PBEsol predicts that tetragonal InGaAlBAs$_{4}$ (space group No. 82) has a transverse speed of sound in a polycrystal of 2.973 km/s and an elastic Debye temperature of 355.1 K. SevenNet-0 (machine-learned potential) gives monoclinic ordered TaNbVAs$_{0.5}$P$_{2.5}$ (space group No. 8) a transverse speed of sound in a polycrystal of 2.788 km/s and an elastic Debye temperature of 373.7 K. PBEsol gives monoclinic Ba$_{2}$SrIn$_{2}$As$_{2}$P$_{2}$ (space group No. 8) a transverse speed of sound in a polycrystal of 2.067 km/s and an elastic Debye temperature of 225.3 K. PBEsol gives orthorhombic ordered MoSi$_{0.5}$Ge$_{0.5}$ (space group No. 65) a transverse speed of sound in a polycrystal of 2.658 km/s and an elastic Debye temperature of 364.2 K.